DFT results

## FePt2Cd in P4/mmm, no. 123
DFT (r2SCAN) results
volume per atom: 15.5 Å³/atom